Calculated properties

crystal	space group	system	method	remark	result
an O vacancy with added 2 H near the interface of orthorhombic Hf0.5Zr0.5O2(100) on amorphous Al2O3	-	0.0 Å into the amorphous Al2O3 from interface 1	r²SCAN	one site in one model; a metastable level in HSE06; the glass itself may hold the carrier; the same calculation in HSE06 missed its lab check	transition level above valence band of orthorhombic Hf0.5Zr0.5O2 (+2/+1) 4.05 eV; transition level above valence band of orthorhombic Hf0.5Zr0.5O2 (-1/-2) 4.43 eV
unsupported (0001)-oriented slab of 6 cation layers from the P-3m1 hexagonal polymorph of La2O3	-	Al-doped, 1 Al for La per 53 Å² cell, dopants in the second cation plane, bare, 2 × 2 lateral supercell, indexing cell 3.9 × 3.9 × 6.1 Å	one-shot HSE06 on r2SCAN+rVV10 orbitals and geometries	the same calculation in r2SCAN+rVV10 missed its lab check	segregation energy from the film's middle (negative if favorable) -0.153 eV per Al
Hf	P63/mmc	substitutional Se solute on the Hf site at the (0001) deformation fault (I2)	PBEsol on r2SCAN geometries	not checked against measurements; a lower structure may be missing	segregation energy (on the site nearest the fault plane, negative if bound) -0.530 eV
the reaction HI* → H* + I* on Ru(0001) precovered with 2.5 acac per nm²	-	1.59 nm² cell, acac: acetylacetonate	r2SCAN+rVV10//rev-vdW-DF2	not checked against measurements; an adsorbed state may be short-lived; only a state on top of the layer, and a chemisorbed one may have been missed	reaction energy (each species adsorbed separately) -2.60 eV